According to r²SCAN, V₆GeSb (Pm3̄) has an average net Bader charge per V atom of 0.46 e, an average net Bader charge per Ge atom of -1.31 e and an average net Bader charge per Sb atom of -1.42 e.

According to r²SCAN, intermetallic Ta₈W₂Mo (C2/m) has an absorption cross section per particle volume (C_abs/V) for a small sphere immersed in water, 400 to 700 nm of 14 μm²/μm³ and an absorption cross section per particle volume (C_abs/V) for a small sphere immersed in water, 700 to 1350 nm of 5.2 μm²/μm³.

At the r²SCAN level, intermetallic TaVPt₂ (P4/mmm) shows an ε1 at 633 nm of -1.6 and an Im(ε) at 633 nm of 29.

At the HSE level, ErYCBr₂ (P3m1) (remark: 4f levels left out) shows a calculated electronic band gap of 1.54 eV.

According to r²SCAN, lead osmium fluoride (PbOsF₆) (P1̄) has an electron band mass of 32.00 m0.

At the r2SCAN+rVV10 level, lead bromochloride (R3̄m) shows an electron band mass of 0.67 m0.

At the r²SCAN level, magnesium platinum copper boride (Mg₂Pt₅CuB₂) (P4/mbm) shows a heat of formation of -0.57 eV/atom.

According to r²SCAN, CsRbSeF₆ (P3m1) has a calculated electronic band gap of 4.63 eV.